| formula | case | functional | remark | result |
|---|---|---|---|---|
| amorphous In-Ga-Zn-O (In:Ga:Zn = 5:1:6) | O atom (bonded to 3 In and 1 Zn; 3.72 Å from the defect) at an O vacancy (charge +2; the missing O was bonded to 1 In, 1 Ga and 2 Zn; nearest metals Zn at 1.9 Å, Zn at 2.2 Å, Ga at 2.4 Å, In at 2.6 Å and Zn at 3.1 Å) | DFT (r2SCAN) | not checked against measurements; a learned potential made the glass; without the cell's charged background, about 0.2 eV higher per unit of positive charge; with the core hole its sign may differ | initial-state O 1s core-level binding energy shift relative to the O average in the defect-free film -0.08 eV; ΔEB(O 1s, initial state) with respect to the same site in the defect-free cell 0.07 eV |
| amorphous In-Ga-Zn-O (In:Ga:Zn = 1:2:1) | O atom (bonded to 1 Ga and 2 Zn; 3.04 Å from the defect) at an O vacancy holding one H (charge +1; as H on metal; the missing O was bonded to 1 In and 2 Ga; nearest metals Ga at 1.7 Å, In at 2.7 Å, Ga at 2.9 Å, Ga at 3.0 Å and Zn at 3.1 Å) | DFT (r2SCAN) | not checked against measurements; a learned potential made the glass; without the cell's charged background, about 0.2 eV higher per unit of positive charge; with the core hole its sign may differ | initial-state O 1s core-level binding energy shift relative to the O average in the defect-free film -0.30 eV; ΔEB(O 1s, initial state) with respect to the same site in the defect-free cell -0.07 eV |
| amorphous In-Ga-Zn-O (In:Ga:Zn = 4:1:1) | O atom (bonded to 1 In, 1 Ga and 1 Zn; 3.24 Å from the defect) at an O vacancy holding one H (charge -1; as H on metal; the missing O was bonded to 3 In and 1 Zn; nearest metals In at 1.9 Å, Zn at 2.2 Å, In at 2.3 Å, In at 2.5 Å and Ga at 3.2 Å) | DFT (r2SCAN) | not checked against measurements; a learned potential made the glass; it may ionize in a larger cell; metals trap two of the electrons, and in HSE06 such forms are almost never as stable as charge +1; without the cell's charged background, about 0.2 eV higher per unit of positive charge; with the core hole its sign may differ | initial-state O 1s core-level binding energy shift relative to the O average in the defect-free film 0.36 eV; ΔEB(O 1s, initial state) with respect to the same site in the defect-free cell 0.07 eV |
| amorphous In-Ga-Zn-O (In:Ga:Zn = 2:1:1) | O atom (bonded to 3 In and 1 Zn; 2.78 Å from the defect) at an O vacancy (charge +2; the missing O was bonded to 2 In, 1 Ga and 1 Zn; nearest metals In at 2.1 Å, Ga at 2.4 Å, In at 2.7 Å, Zn at 2.7 Å and In at 3.5 Å) | DFT (r2SCAN) | not checked against measurements; a learned potential made the glass; without the cell's charged background, about 0.2 eV higher per unit of positive charge; with the core hole its sign may differ | initial-state O 1s core-level binding energy shift relative to the O average in the defect-free film 0.60 eV; ΔEB(O 1s, initial state) with respect to the same site in the defect-free cell 0.09 eV |
| amorphous In-Ga-Zn-O (In:Ga:Zn = 2:1:2) | O atom (bonded to 1 In and 2 Ga; 2.70 Å from the defect) at an O vacancy (charge 0; the missing O was bonded to 2 Ga and 1 Zn; nearest metals Ga at 1.3 Å, Zn at 1.9 Å, Ga at 2.7 Å, Zn at 2.8 Å and In at 3.4 Å) | DFT (r2SCAN) | not checked against measurements; a learned potential made the glass; includes a lasting rearrangement of the glass; with the core hole its sign may differ | initial-state O 1s core-level binding energy shift relative to the O average in the defect-free film 0.26 eV; ΔEB(O 1s, initial state) with respect to the same site in the defect-free cell -0.28 eV |
| amorphous In-Ga-Zn-O (In:Ga:Zn = 1:1:4) | O atom (bonded to 1 Ga and 2 Zn; 2.84 Å from the defect) at an O vacancy holding one H (charge -1; as H on metal; the missing O was bonded to 1 In, 1 Ga and 2 Zn; nearest metals Ga at 1.9 Å, Zn at 2.1 Å, In at 2.4 Å, Zn at 2.6 Å and In at 3.3 Å) | DFT (r2SCAN) | not checked against measurements; a learned potential made the glass; it may ionize in a larger cell; metals trap two of the electrons, and in HSE06 such forms are almost never as stable as charge +1; without the cell's charged background, about 0.2 eV higher per unit of positive charge; with the core hole its sign may differ | initial-state O 1s core-level binding energy shift relative to the O average in the defect-free film 0.00 eV; ΔEB(O 1s, initial state) with respect to the same site in the defect-free cell -0.06 eV |
| amorphous In-Ga-Zn oxide (In:Ga:Zn = 1:4:1) | O atom (bonded to 1 In, 1 Ga and 1 Zn; 3.36 Å from the defect) at interstitial H (charge +1; as a hydroxyl; nearest metals Ga at 2.3 Å, In at 2.8 Å, Ga at 3.0 Å, Zn at 3.1 Å and Ga at 3.2 Å) | DFT (r2SCAN) | not checked against measurements; a learned potential made the glass; includes a lasting rearrangement of the glass; without the cell's charged background, about 0.2 eV higher per unit of positive charge; with the core hole its sign may differ | initial-state O 1s core-level binding energy shift relative to the O average in the defect-free film -0.57 eV; ΔEB(O 1s, initial state) with respect to the same site in the defect-free cell -0.01 eV |
| amorphous In-Ga-Zn-O (In:Ga:Zn = 1:3:6) | O atom (bonded to 2 Ga and 1 Zn; 3.93 Å from the defect) at an O vacancy (charge +2; the missing O was bonded to 1 Ga and 2 Zn; nearest metals Zn at 2.3 Å, Zn at 2.4 Å, Ga at 2.5 Å, Zn at 2.9 Å and Ga at 3.0 Å) | DFT (r2SCAN) | not checked against measurements; a learned potential made the glass; without the cell's charged background, about 0.2 eV higher per unit of positive charge; with the core hole its sign may differ | initial-state O 1s core-level binding energy shift relative to the O average in the defect-free film 0.00 eV; ΔEB(O 1s, initial state) with respect to the same site in the defect-free cell 0.02 eV |
| amorphous In-Ga-Zn-O (In:Ga:Zn = 1:1:2) | O atom (of a hydroxyl; neighbours Ga at 1.87 Å (which has 4 O), Zn at 1.94 Å (4 O); H at 1.002 Å; 1.0 Å from the defect) at interstitial H (charge -1; as a hydroxyl; nearest metals Ga at 2.3 Å, Zn at 2.4 Å, In at 3.0 Å, Ga at 3.1 Å and In at 3.1 Å) | DFT (r2SCAN) | not checked against measurements; a learned potential made the glass; it may ionize in a larger cell; metals trap two of the electrons, and in HSE06 such forms are almost never as stable as charge +1; without the cell's charged background, about 0.2 eV higher per unit of positive charge; with the core hole its sign may differ | initial-state O 1s core-level binding energy shift relative to the O average in the defect-free film 0.40 eV; ΔEB(O 1s, initial state) with respect to the same site in the defect-free cell 0.67 eV |
| amorphous GaZnO_x (Ga/Zn = 1/2) | O atom (neighbours Ga at 1.84 Å (which has 4 O), Zn at 1.88 Å (4 O), Zn at 1.90 Å (4 O)), sample 5, generated by quenching, no defect introduced | DFT (r2SCAN) | not checked against measurements; a learned potential made the glass | initial-state O 1s core-level binding energy shift relative to the O average in the defect-free film -0.04 eV |
| amorphous In-Ga-Zn-O (In:Ga:Zn = 3:1:2) | O atom (bonded to 2 In, 1 Ga and 1 Zn; 2.71 Å from the defect) at interstitial H (charge +1; as a hydroxyl; nearest metals Zn at 2.4 Å, In at 2.5 Å, Zn at 2.7 Å, In at 2.8 Å and Ga at 2.8 Å) | DFT (r2SCAN) | not checked against measurements; a learned potential made the glass; without the cell's charged background, about 0.2 eV higher per unit of positive charge; with the core hole its sign may differ | initial-state O 1s core-level binding energy shift relative to the O average in the defect-free film -0.07 eV; ΔEB(O 1s, initial state) with respect to the same site in the defect-free cell 0.10 eV |
| amorphous In-Ga-Zn-O (In:Ga:Zn = 2:3:1) | O atom (bonded to 2 In, 1 Ga and 1 Zn; 3.77 Å from the defect) at interstitial H (charge -1; as H on metal; nearest metals Ga at 1.7 Å, In at 2.2 Å, Ga at 2.8 Å, Zn at 2.9 Å and In at 3.0 Å) | DFT (r2SCAN) | not checked against measurements; a learned potential made the glass; usually not the lowest form at this charge; includes a lasting rearrangement of the glass; without the cell's charged background, about 0.2 eV higher per unit of positive charge; with the core hole its sign may differ | initial-state O 1s core-level binding energy shift relative to the O average in the defect-free film -0.30 eV; ΔEB(O 1s, initial state) with respect to the same site in the defect-free cell 0.09 eV |
| amorphous InGaO_x (In/Ga = 1/5) | O atom (bonded to 1 In and 2 Ga; 3.94 Å from the defect) at interstitial H (charge +1; as a hydroxyl; nearest metals Ga at 2.4 Å, Ga at 2.5 Å, Ga at 2.6 Å, Ga at 3.0 Å and Ga at 3.4 Å) | DFT (r2SCAN) | not checked against measurements; a learned potential made the glass; without the cell's charged background, about 0.2 eV higher per unit of positive charge; with the core hole its sign may differ | initial-state O 1s core-level binding energy shift relative to the O average in the defect-free film -0.25 eV; ΔEB(O 1s, initial state) with respect to the same site in the defect-free cell -0.07 eV |
| amorphous GaZnO_x (Ga/Zn = 2/1) | O atom (bonded to 2 Ga and 1 Zn; 3.89 Å from the defect) at interstitial H (charge +1; as a hydroxyl; nearest metals Ga at 2.3 Å, Ga at 2.6 Å, Ga at 2.7 Å, Ga at 3.1 Å and Ga at 3.3 Å) | DFT (r2SCAN) | not checked against measurements; a learned potential made the glass; includes a lasting rearrangement of the glass; without the cell's charged background, about 0.2 eV higher per unit of positive charge; with the core hole its sign may differ | initial-state O 1s core-level binding energy shift relative to the O average in the defect-free film -0.27 eV; ΔEB(O 1s, initial state) with respect to the same site in the defect-free cell 0.17 eV |
| amorphous InZnO_x (In/Zn = 1/3) | O atom (bonded to 1 In and 3 Zn; 2.60 Å from the defect) at an O vacancy holding one H (charge -1; as H on metal; the missing O was bonded to 1 In and 3 Zn; nearest metals In at 1.5 Å, Zn at 1.8 Å, Zn at 1.9 Å, Zn at 2.2 Å and In at 3.3 Å) | DFT (r2SCAN) | not checked against measurements; a learned potential made the glass; it may ionize in a larger cell; metals trap two of the electrons, and in HSE06 such forms are almost never as stable as charge +1; without the cell's charged background, about 0.2 eV higher per unit of positive charge; with the core hole its sign may differ | initial-state O 1s core-level binding energy shift relative to the O average in the defect-free film 0.12 eV; ΔEB(O 1s, initial state) with respect to the same site in the defect-free cell -0.18 eV |
| amorphous In-Ga-Zn oxide (In:Ga:Zn = 10:1:1) | O atom (bonded to 4 In; to 3 In without the defect; 3.22 Å from the defect) at interstitial H (charge -1; as a hydroxyl; nearest metals In at 2.4 Å, In at 2.5 Å, In at 2.7 Å, In at 2.9 Å and Ga at 3.2 Å) | DFT (r2SCAN) | not checked against measurements; a learned potential made the glass; it may ionize in a larger cell; metals trap two of the electrons, and in HSE06 such forms are almost never as stable as charge +1; includes a lasting rearrangement of the glass; without the cell's charged background, about 0.2 eV higher per unit of positive charge; with the core hole its sign may differ | initial-state O 1s core-level binding energy shift relative to the O average in the defect-free film -0.07 eV; ΔEB(O 1s, initial state) with respect to the same site in the defect-free cell 0.20 eV |
| amorphous InGaO_x (In/Ga = 2/1) | O atom (bonded to 1 In and 2 Ga; 3.30 Å from the defect) at an O vacancy (charge 0; the missing O was bonded to 2 In and 1 Ga; nearest metals Ga at 1.6 Å, In at 1.9 Å, In at 2.6 Å, Ga at 3.1 Å and In at 3.6 Å) | DFT (r2SCAN) | not checked against measurements; a learned potential made the glass; with the core hole its sign may differ | initial-state O 1s core-level binding energy shift relative to the O average in the defect-free film -0.41 eV; ΔEB(O 1s, initial state) with respect to the same site in the defect-free cell -0.05 eV |
| amorphous InGaZnO4 of low density (4.75 g/cm³) | O atom (neighbours Ga at 1.86 Å (which has 4 O), Ga at 1.87 Å (4 O), In at 2.17 Å (5 O); 2.55 Å from the defect) at an O vacancy (charge +2; the missing O was bonded to 3 In and 1 Ga; nearest metals In at 2.0 Å, In at 2.2 Å, Ga at 2.4 Å, In at 2.8 Å and Zn at 3.6 Å) | DFT (r2SCAN) | not checked against measurements; a learned potential made the glass; includes a lasting rearrangement of the glass; without the cell's charged background, about 0.2 eV higher per unit of positive charge; with the core hole its sign may differ | initial-state O 1s core-level binding energy shift relative to the O average in the defect-free film 0.62 eV; ΔEB(O 1s, initial state) with respect to the same site in the defect-free cell 0.87 eV |
| amorphous Ga2O3 | O atom (bonded to 3 Ga; 3.77 Å from the defect) at an O vacancy holding two H (charge +2; as one H on metal and a hydroxyl; the missing O was bonded to 3 Ga; nearest metals Ga at 1.8 Å, Ga at 1.8 Å, Ga at 2.3 Å, Ga at 2.9 Å and Ga at 3.3 Å) | DFT (r2SCAN) | not checked against measurements; a learned potential made the glass; without the cell's charged background, about 0.2 eV higher per unit of positive charge; with the core hole its sign may differ | initial-state O 1s core-level binding energy shift relative to the O average in the defect-free film 0.41 eV; ΔEB(O 1s, initial state) with respect to the same site in the defect-free cell 0.53 eV |
| amorphous In-Ga-Zn-O (In:Ga:Zn = 1:3:2) | O atom (bonded to 1 In, 1 Ga and 1 Zn; to 1 In and 2 Zn without the defect; 3.52 Å from the defect) at interstitial H (charge -1; as a hydroxyl; nearest metals Zn at 2.3 Å, Zn at 2.4 Å, Ga at 2.6 Å, In at 2.6 Å and In at 3.0 Å) | DFT (r2SCAN) | not checked against measurements; a learned potential made the glass; metals trap two of the electrons, and in HSE06 such forms are almost never as stable as charge +1; without the cell's charged background, about 0.2 eV higher per unit of positive charge; with the core hole its sign may differ | initial-state O 1s core-level binding energy shift relative to the O average in the defect-free film -0.87 eV; ΔEB(O 1s, initial state) with respect to the same site in the defect-free cell -0.63 eV |
| amorphous Ga-Zn oxide (Ga:Zn = 1:5) | O atom (of a hydroxyl; neighbours Zn at 2.01 Å (which has 4 O), Zn at 2.01 Å (4 O), Zn at 2.04 Å (4 O); H at 0.977 Å; 0.98 Å from the defect) at interstitial H (charge +1; as a hydroxyl; nearest metals Zn at 2.4 Å, Zn at 2.5 Å, Zn at 2.6 Å, Zn at 2.6 Å and Ga at 2.8 Å) | DFT (r2SCAN) | not checked against measurements; a learned potential made the glass; without the cell's charged background, about 0.2 eV higher per unit of positive charge; with the core hole its sign may differ | initial-state O 1s core-level binding energy shift relative to the O average in the defect-free film 0.83 eV; ΔEB(O 1s, initial state) with respect to the same site in the defect-free cell 1.13 eV |
| amorphous GaZnO_x (Ga/Zn = 1/1) | O atom (of a hydroxyl; neighbours Ga at 1.88 Å (which has 4 O), Zn at 2.00 Å (5 O); H at 0.966 Å; 0.97 Å from the defect) at interstitial H (charge +1; as a hydroxyl; nearest metals Ga at 2.4 Å, Zn at 2.4 Å, Ga at 3.0 Å, Zn at 3.1 Å and Zn at 3.5 Å) | DFT (r2SCAN) | not checked against measurements; a learned potential made the glass; without the cell's charged background, about 0.2 eV higher per unit of positive charge; with the core hole its sign may differ | initial-state O 1s core-level binding energy shift relative to the O average in the defect-free film 1.12 eV; ΔEB(O 1s, initial state) with respect to the same site in the defect-free cell 0.99 eV |
| amorphous In-Ga-Zn oxide (In:Ga:Zn = 2:1:3) | O atom (bonded to 3 In; 3.60 Å from the defect) at an O vacancy holding two H (charge +2; as one H on metal and a hydroxyl; the missing O was bonded to 1 Ga and 3 Zn; nearest metals Zn at 1.9 Å, Zn at 2.0 Å, Zn at 2.3 Å, Ga at 3.1 Å and Zn at 3.4 Å) | DFT (r2SCAN) | not checked against measurements; a learned potential made the glass; without the cell's charged background, about 0.2 eV higher per unit of positive charge; with the core hole its sign may differ | initial-state O 1s core-level binding energy shift relative to the O average in the defect-free film -0.06 eV; ΔEB(O 1s, initial state) with respect to the same site in the defect-free cell 0.33 eV |
| amorphous InZnO_x (In/Zn = 1/2) | O atom (bonded to 1 In and 3 Zn; 2.78 Å from the defect) at an O vacancy holding two H (charge 0; as two H on metals; the missing O was bonded to 2 In and 2 Zn; nearest metals Zn at 1.9 Å, In at 2.4 Å, Zn at 2.6 Å, In at 2.8 Å and Zn at 3.0 Å) | DFT (r2SCAN) | not checked against measurements; a learned potential made the glass; with the core hole its sign may differ | initial-state O 1s core-level binding energy shift relative to the O average in the defect-free film 0.00 eV; ΔEB(O 1s, initial state) with respect to the same site in the defect-free cell 0.02 eV |